Q: What does LDA give for PbSnSb$_{2}$ (R3m)?
A: The average DOS within approximately ±0.2 eV of the Fermi level is 0.530 states/eV per atom.

Q: What does PET-OMat-S (machine-learned potential) give for a neutral Te vacancy in Hf2ZrS5Te (P3m1) (36-atom cell, from the pure elements) (remark: doubtful: it includes the strain energy of another functional's geometry)?
A: The defect formation energy is 2.0 eV.

Q: What does WC give for Ag (Fm-3m)?
A: The average DOS within approximately ±0.4 eV of the Fermi level is 0.278 states/eV per atom.

Q: What does PBE+D3(BJ) give for Al$_{6}$As$_{5}$P(010) (Cm) (film 18.1 angstroms in thickness) (remark: doubtful: it includes the strain energy of another functional's geometry)?
A: The specific surface energy is 1.0 J/m2.

Q: What does rigid-ion Morse (force field) give for Sn$_{3}$SiGe$_{2}$O$_{12}$ (P2) (remark: doubtful: it relaxed to a cell whose proportions differ from the given one's by over 8%)?
A: The compression modulus is 12 GPa.

Q: What does r2SCAN give for CeNi$_{2}$Ge$_{2}$(100) (I4/mmm) (film 4.1 angstroms in thickness) (remark: doubtful: it includes the strain energy of another functional's geometry)?
A: The specific surface energy is 1.5 J/m2.

Task: estimate the LDA result for TiSiO$_{4}$(010) (Cmmm) (film 6.4 angstroms in thickness).
Answer: EA 6.9 eV

Q: What does r2SCAN give for epsilon-FeSi(001) (P2$_{1}$3) (film 8.8 angstroms in thickness) (remark: doubtful: it includes the strain energy of another functional's geometry)?
A: The specific surface energy is 2.2 J/m2.

Q: What does LDA give for InAl$_{2}$P$_{2}$As(11-20) (P3m1) (film 8.0 angstroms in thickness)?
A: The VBM depth below vacuum is 5.7 eV.

Task: estimate the PBEsol result for O'3-NaNiO$_{2}$(100) (film 7.5 angstroms in thickness).
Answer: net spin moment 0.2 μB per atom

Task: estimate the PBE+D3(BJ) result for a Br dopant on a Se site (site 4 of 4) in W$_{3}$MoSe$_{8}$ (Pmm2) (6.25% Br doping).
Answer: unit-cell edge length a 3.274 Å, unit-cell edge length b 12.80 Å, lattice constant c 5.671 Å, average distance from the impurity site to the 3 nearest atoms 2.620 Å and ΔV$_{atom}$/V$_{atom}$ -0.227 %

Q: What does optB88-vdW give for a neutral vacancy on the Ti sublattice in HfTiVN$_{3}$ (P3m1) (supercell of 24 atoms)?
A: The average DOS within approximately ±0.4 eV of the Fermi level is 0.416 states/eV per atom.

Task: estimate the LDA result for Ge substituting for Al in Mg2GaAl3O8 (R-3m) (1 in 6) (remark: doubtful).
Answer: net magnetic moment of the simulation cell (spin only) 0.268 μB and largest single-site spin moment (m$_{max}$) 0.088 μB

Q: What does WC give for RuGeS(100) (Pmn2$_{1}$) (film 7.4 angstroms in thickness)?
A: The VBM depth below vacuum is 4.6 eV.

Task: estimate the PBE+U result for a N dopant on an O site in TiO$_{2}$-II (Pbcn) (1-in-16 replacement).
Answer: theoretical electronic gap between occupied and empty levels 1.041 eV

Task: estimate the LDA result for HfZrO$_{4}$ (P2$_{1}$/m).
Answer: theoretical largest energy gap near the Fermi level 4.092 eV and theoretical electronic gap between occupied and empty levels 4.092 eV